Simulation summary

Within HSE06 on r2SCAN geometries, the F-43m AlP host with magnesium incorporated at 1.56% of the aluminum lattice positions (3.8×10²⁰ cm⁻³) (periodic array of neutral dopants, at the undoped r2SCAN lattice, no spin-orbit coupling) (remark: not checked against measurements; its carriers are neither clearly free nor bound) is found to have an unfolded valence-band group velocity relative to the undoped host at the one-hole-per-dopant Fermi level of 0.86, a retained spectral weight of the unfolded valence band at the energy corresponding to one hole per dopant of 76 %, a Mg share of the valence band at the Fermi level for one hole per dopant of 1.1 % and a valence-band projection onto the replaced host atom prior to doping, at the Fermi level of one hole per dopant of 0.3 %.
Zn-doped InAlP2 (P-4m2, 6.25% of Al sites substituted, 6.8×10²⁰ cm⁻³) (ordered alloy, periodic array of neutral dopants, at the undoped r2SCAN lattice, no spin-orbit coupling) was studied in HSE06 on r2SCAN geometries (remark: not checked against measurements), where its v_doped/v_undoped (band velocity at the Fermi surface, supercell folding corrected) equals 1.01, its unfolded spectral weight at the Fermi wave vector k_F equals 90 %, its Zn character of the band at the Fermi surface equals 2.1 % and its site-projected band weight at the Fermi surface (replaced atom, before doping) equals 0.3 %.
cerium-doped α-Ga2O3 (R-3c), 6.25% Ga-site substitution, 2.6×10²¹ cm⁻³ (periodic array of neutral dopants, at the undoped r2SCAN lattice, no spin-orbit coupling) was studied in HSE06 on r2SCAN geometries (remark: not checked against measurements), where its CB group velocity divided by that of the pristine host, corrected for supercell folding and taken at the level one electron per impurity atom would reach equals 1.01, its unfolded conduction-band spectral weight at the Fermi level expected for one electron per dopant equals 87 %, its relative Ce weight in conduction-band states at the one-electron-per-dopant filling level equals 1.4 % and its percentage contribution of the replaced atom to the undoped conduction band, at the level it would fill to if each dopant gave one electron equals 3.2 %.
Within r2SCAN, β-Ga2O3 (C2/m) with Lu on 4.17% of the Ga sites (1.6×10²¹ cm⁻³) (periodic array of neutral dopants, site beside 6 O, at the undoped r2SCAN lattice, site symmetry m, no spin-orbit coupling) (remark: not checked against measurements) is found to have a CB group velocity divided by that of the pristine host, corrected for supercell folding and taken at the level one electron per impurity atom would reach of 1, an unfolded conduction-band spectral weight at the Fermi level expected for one electron per dopant of 96 %, a relative Lu weight in conduction-band states at the one-electron-per-dopant filling level of 0.8 % and a percentage contribution of the replaced atom to the undoped conduction band, at the level it would fill to if each dopant gave one electron of 2.0 %.
the F-43m InAs host with antimony incorporated at 1.56% of the arsenic lattice positions (2.8×10²⁰ cm⁻³) (periodic array of neutral dopants, at the undoped r2SCAN+rVV10 lattice, no spin-orbit coupling) was studied in r2SCAN (remark: not checked against measurements), where its CB group velocity divided by that of the pristine host, corrected for supercell folding and taken at the level one electron per impurity atom would reach equals 1, its unfolded conduction-band spectral weight at the Fermi level expected for one electron per dopant equals 99 %, its relative Sb weight in conduction-band states at the one-electron-per-dopant filling level equals 0.5 % and its percentage contribution of the replaced atom to the undoped conduction band, at the level it would fill to if each dopant gave one electron equals 0.6 %.
Within LAK on r2SCAN geometries, Pmc2₁ MgZnO2 with an Sb-for-Zn substitution level of 3.12% (6.6×10²⁰ cm⁻³) (ordered alloy, periodic array of neutral dopants, at the undoped r2SCAN lattice, site symmetry m, no spin-orbit coupling) (remark: not checked against measurements; another form is close in energy, and other methods may prefer it) is found to have a v_doped/v_undoped (band velocity at the Fermi surface, supercell folding corrected) of 0.90, an unfolded spectral weight at the Fermi wave vector k_F of 85 %, a Sb character of the band at the Fermi surface of 4.9 % and a site-projected band weight at the Fermi surface (replaced atom, before doping) of 1.0 %.
Zn-doped GaAlAs2 (P-4m2, 3.12% of Ga sites substituted, 3.4×10²⁰ cm⁻³) (ordered alloy, periodic array of neutral dopants, at the undoped r2SCAN lattice, no spin-orbit coupling) was studied in LAK on r2SCAN geometries (remark: not checked against measurements), where its v_doped/v_undoped (band velocity at the Fermi surface, supercell folding corrected) equals 0.96, its unfolded spectral weight at the Fermi wave vector k_F equals 91 %, its Zn character of the band at the Fermi surface equals 2.4 % and its site-projected band weight at the Fermi surface (replaced atom, before doping) equals 0.5 %.
Within HSE06 on r2SCAN geometries, the F-43m InSb host with beryllium incorporated at 3.12% of the indium lattice positions (4.5×10²⁰ cm⁻³) (periodic array of neutral dopants, at the undoped r2SCAN+rVV10 lattice, no spin-orbit coupling) (remark: not checked against measurements) is found to have a v_doped/v_undoped (band velocity at the Fermi surface, supercell folding corrected) of 0.98, an unfolded spectral weight at the Fermi wave vector k_F of 98 %, a Be character of the band at the Fermi surface of 0.4 % and a site-projected band weight at the Fermi surface (replaced atom, before doping) of 0.6 %.
Within HSE06 on r2SCAN geometries, Si3Ge (P-4m2) with Tl on 3.12% of the Ge sites (3.8×10²⁰ cm⁻³) (ordered alloy, periodic array of neutral dopants, at the undoped r2SCAN lattice, no spin-orbit coupling) (remark: not checked against measurements; the mass is rough, as the band is strongly mixed) is found to have a v_doped/v_undoped (band velocity at the Fermi surface, supercell folding corrected) of 0.92.
Within r2SCAN, InGaZnO4 (R3m) with Y on 11.1% of the Zn sites (1.4×10²¹ cm⁻³) (crystal with Ga and Zn in separate layers, periodic array of neutral dopants, at the undoped r2SCAN lattice, no spin-orbit coupling) (remark: not checked against measurements) is found to have a v_doped/v_undoped (band velocity at the Fermi surface, supercell folding corrected) of 1, an unfolded spectral weight at the Fermi wave vector k_F of 97 %, an Y character of the band at the Fermi surface of 1.0 % and a site-projected band weight at the Fermi surface (replaced atom, before doping) of 0.8 %.
the F-43m GaP host with silicon incorporated at 1.56% of the gallium lattice positions (3.9×10²⁰ cm⁻³) (periodic array of neutral dopants, at the undoped r2SCAN lattice, no spin-orbit coupling) was studied in TASK on r2SCAN geometries (remark: not checked against measurements), where its v_doped/v_undoped (band velocity at the Fermi surface, supercell folding corrected) equals 0.93, its unfolded spectral weight at the Fermi wave vector k_F equals 81 %, its Si character of the band at the Fermi surface equals 4.2 % and its site-projected band weight at the Fermi surface (replaced atom, before doping) equals 0.9 %.
2H-MoSe2 (P63/mmc) with W on 4.17% of the Mo sites (6.7×10²⁰ cm⁻³) (bulk layered crystal, periodic array of neutral dopants, at the undoped r2SCAN+rVV10 lattice, no spin-orbit coupling) was studied in HSE06 on r2SCAN+rVV10 geometries (remark: not checked against measurements), where its CB group velocity divided by that of the pristine host, corrected for supercell folding and taken at the level one electron per impurity atom would reach equals 1.01, its unfolded conduction-band spectral weight at the Fermi level expected for one electron per dopant equals 99 %, its relative W weight in conduction-band states at the one-electron-per-dopant filling level equals 2.1 % and its percentage contribution of the replaced atom to the undoped conduction band, at the level it would fill to if each dopant gave one electron equals 3.1 %.
heavily doped InGaZnO4 (R3m) in which 1.4×10²¹ phosphorus atoms per cm³ replace 11.1% of the gallium atoms (crystal with Ga and Zn in separate layers, periodic array of neutral dopants, at the undoped r2SCAN lattice, site symmetry m, no spin-orbit coupling) was studied in HSE06 on r2SCAN geometries (remark: not checked against measurements; another form is close in energy, and other methods may prefer it), where its v_doped/v_undoped (band velocity at the Fermi surface, supercell folding corrected) equals 1.02, its unfolded spectral weight at the Fermi wave vector k_F equals 94 %, its P character of the band at the Fermi surface equals 1.8 % and its site-projected band weight at the Fermi surface (replaced atom, before doping) equals 2.1 %.
Within LAK on r2SCAN geometries, Zn2SnO4 (P4122) with 25% Ti substitution for Sn (3.1×10²¹ cm⁻³) (periodic array of neutral dopants, at the undoped r2SCAN lattice, no spin-orbit coupling) (remark: not checked against measurements) is found to have a CB group velocity divided by that of the pristine host, corrected for supercell folding and taken at the level one electron per impurity atom would reach of 0.91, an unfolded conduction-band spectral weight at the Fermi level expected for one electron per dopant of 81 %, a relative Ti weight in conduction-band states at the one-electron-per-dopant filling level of 8.5 % and a percentage contribution of the replaced atom to the undoped conduction band, at the level it would fill to if each dopant gave one electron of 5.7 %.
Within TASK on r2SCAN geometries, SnO2:I (P42/mnm, 3.12% of the O sublattice, [I] = 1.7×10²¹ cm⁻³) (periodic array of neutral dopants, at the undoped r2SCAN lattice, site symmetry m, no spin-orbit coupling) (remark: not checked against measurements; the host is distorted throughout the cell; another form is close in energy, and other methods may prefer it) is found to have a v_doped/v_undoped (band velocity at the Fermi surface, supercell folding corrected) of 0.92, an unfolded spectral weight at the Fermi wave vector k_F of 88 %, an I character of the band at the Fermi surface of 3.3 % and a site-projected band weight at the Fermi surface (replaced atom, before doping) of 1.5 %.
F-substituted GaN (P63mc, N-site dopant fraction 2.78%, dopant concentration 1.2×10²¹ cm⁻³) (periodic array of neutral dopants, at the undoped r2SCAN lattice, site symmetry m, no spin-orbit coupling) was studied in r2SCAN (remark: not checked against measurements; another form is close in energy, and other methods may prefer it), where its CB group velocity divided by that of the pristine host, corrected for supercell folding and taken at the level one electron per impurity atom would reach equals 0.63, its unfolded conduction-band spectral weight at the Fermi level expected for one electron per dopant equals 55 %, its relative F weight in conduction-band states at the one-electron-per-dopant filling level equals 2.5 % and its percentage contribution of the replaced atom to the undoped conduction band, at the level it would fill to if each dopant gave one electron equals 1.8 %.
Within HSE06 on r2SCAN geometries, F-43m BP with [Te_P] = 1.3×10²¹ cm⁻³ (3.12% of P sites) (periodic array of neutral dopants, at the undoped r2SCAN lattice, no spin-orbit coupling) (remark: not checked against measurements) is found to have a v_doped/v_undoped (band velocity at the Fermi surface, supercell folding corrected) of 1, an unfolded spectral weight at the Fermi wave vector k_F of 97 %, a Te character of the band at the Fermi surface of 5.6 % and a site-projected band weight at the Fermi surface (replaced atom, before doping) of 1.9 %.
Within LAK on r2SCAN geometries, rutile GeO2 (P42/mnm) with W on 4.17% of the Ge sites (1.5×10²¹ cm⁻³) (periodic array of neutral dopants, at the undoped r2SCAN lattice, site symmetry mmm, no spin-orbit coupling) (remark: not checked against measurements; another form is close in energy, and other methods may prefer it) is found to have a CB group velocity divided by that of the pristine host, corrected for supercell folding and taken at the level one electron per impurity atom would reach of 0.93, an unfolded conduction-band spectral weight at the Fermi level expected for one electron per dopant of 93 %, a relative W weight in conduction-band states at the one-electron-per-dopant filling level of 1.6 % and a percentage contribution of the replaced atom to the undoped conduction band, at the level it would fill to if each dopant gave one electron of 2.4 %.
the F-43m GaAs host with antimony incorporated at 3.12% of the arsenic lattice positions (6.9×10²⁰ cm⁻³) (periodic array of neutral dopants, at the undoped r2SCAN lattice, no spin-orbit coupling) was studied in HSE06 on r2SCAN geometries (remark: not checked against measurements), where its CB group velocity divided by that of the pristine host, corrected for supercell folding and taken at the level one electron per impurity atom would reach equals 1, its unfolded conduction-band spectral weight at the Fermi level expected for one electron per dopant equals 98 %, its relative Sb weight in conduction-band states at the one-electron-per-dopant filling level equals 1.0 % and its percentage contribution of the replaced atom to the undoped conduction band, at the level it would fill to if each dopant gave one electron equals 1.3 %.
Within LAK on r2SCAN geometries, MgZnO2:F (space group Pmc2₁) with F substituting 3.12% of O, [F_O] = 1.3×10²¹ cm⁻³ (ordered alloy, periodic array of neutral dopants, site beside 2 Mg and 2 Zn, at the undoped r2SCAN lattice, site symmetry m, no spin-orbit coupling) (remark: not checked against measurements; another form is close in energy, and other methods may prefer it) is found to have a v_doped/v_undoped (band velocity at the Fermi surface, supercell folding corrected) of 0.98, an unfolded spectral weight at the Fermi wave vector k_F of 96 %, a F character of the band at the Fermi surface of 1.6 % and a site-projected band weight at the Fermi surface (replaced atom, before doping) of 2.0 %.
Within TASK on r2SCAN geometries, the F-43m GaAs host with mercury incorporated at 3.12% of the gallium lattice positions (6.9×10²⁰ cm⁻³) (periodic array of neutral dopants, at the undoped r2SCAN lattice, no spin-orbit coupling) (remark: not checked against measurements) is found to have a v_doped/v_undoped (band velocity at the Fermi surface, supercell folding corrected) of 0.98, an unfolded spectral weight at the Fermi wave vector k_F of 77 %, a Hg character of the band at the Fermi surface of 6.4 % and a site-projected band weight at the Fermi surface (replaced atom, before doping) of 0.8 %.
anatase TiO2 (I41/amd) with Ge on 6.25% of the Ti sites (1.8×10²¹ cm⁻³) (periodic array of neutral dopants, at the undoped r2SCAN lattice, no spin-orbit coupling) was studied in TASK on r2SCAN geometries (remark: not checked against measurements), where its CB group velocity divided by that of the pristine host, corrected for supercell folding and taken at the level one electron per impurity atom would reach equals 0.99, its unfolded conduction-band spectral weight at the Fermi level expected for one electron per dopant equals 88 %, its relative Ge weight in conduction-band states at the one-electron-per-dopant filling level equals 0.0 % and its percentage contribution of the replaced atom to the undoped conduction band, at the level it would fill to if each dopant gave one electron equals 6.0 %.
the F-43m GaSb host with thallium incorporated at 3.12% of the gallium lattice positions (5.5×10²⁰ cm⁻³) (periodic array of neutral dopants, at the undoped r2SCAN+rVV10 lattice, no spin-orbit coupling) was studied in LAK on r2SCAN geometries (remark: not checked against measurements), where its CB group velocity divided by that of the pristine host, corrected for supercell folding and taken at the level one electron per impurity atom would reach equals 1, its unfolded conduction-band spectral weight at the Fermi level expected for one electron per dopant equals 98 %, its relative Tl weight in conduction-band states at the one-electron-per-dopant filling level equals 2.2 % and its percentage contribution of the replaced atom to the undoped conduction band, at the level it would fill to if each dopant gave one electron equals 1.5 %.
Within TASK on r2SCAN geometries, Sb-substituted Zn2SnO4 (P4122) (6.25% Sn-site substitution, [Sb] = 7.7×10²⁰ cm⁻³) (periodic array of neutral dopants, at the undoped r2SCAN lattice, no spin-orbit coupling) (remark: not checked against measurements) is found to have a v_doped/v_undoped (band velocity at the Fermi surface, supercell folding corrected) of 0.99, an unfolded spectral weight at the Fermi wave vector k_F of 92 %, a Sb character of the band at the Fermi surface of 7.3 % and a site-projected band weight at the Fermi surface (replaced atom, before doping) of 1.5 %.